1. gaseous TeCl(OtBu), name: (tert-butoxo)chlorotellurium: ωB97M-V//ωB97X-D3(BJ) Te 5p character of the vertically ionized orbital 80 %, Cl 3p character of the vertically ionized orbital 10 %, O 2p character of the vertically ionized orbital 5 %, RMS radius of the vertically ionized orbital 1.8 angstrom